According to r2SCAN+rVV10, Na2MgCl4 (Pbam) has a formation energy of -2.18 eV atom⁻¹.